Q: What does optB86b-vdW give for Sc₄ZrAg [P4/mmm]?
A: The density of states within about 0.2 eV of the Fermi level is 1.567 states/eV per atom.

Q: What does DFT (PBEsol) give for Ti₄C₃O(112̄0) surface [R3̄m] (7.6 Å slab)?
A: The density of states within about 0.2 eV of the Fermi level is 0.361 states/eV per atom.

Q: What does DFT (LDA) give for a (010)-cut slab of MgCoGa₂ (slab thickness of about 7 Å, indexed in the ordered cell, Ga atoms nearest the surface replaced with In)?
A: The density of states within about 0.2 eV of the Fermi level is 0.658 states/eV per atom.

Task: estimate the DFT (LDA) result for UPt₃(0001) surface [P6₃/mmc] (9.9 Å slab).
Answer: density of states within about 0.2 eV of the Fermi level 1.957 states/eV per atom, spin polarisation near the Fermi level 76.73 % and largest spin moment on one atom 1.563 μB

Task: estimate the HSEsol result for Nb₄Au [C2/m].
Answer: density of states within about 0.2 eV of the Fermi level 0.722 states/eV per atom

Task: estimate the DFT (PBEsol) result for BaYZn₂Ge₂(112̄0) surface [P3̄m1] (4.2 Å slab).
Answer: density of states within about 0.2 eV of the Fermi level 0.828 states/eV per atom

Task: estimate the DFT (PBEsol) result for Nb₅Cu [P4/mmm].
Answer: density of states within about 0.2 eV of the Fermi level 0.974 states/eV per atom, shear modulus (Hill average) 41.88 GPa, Young's modulus (Hill average) 116.7 GPa, elastic constant C11 244.4 GPa, elastic constant C12 167.0 GPa and elastic constant C13 136.2 GPa

Q: What does TASK give for LiSnS₂(101̄0) surface [R3̄m] (6.5 Å slab)?
A: The density of states within about 0.2 eV of the Fermi level is 0.187 states/eV per atom.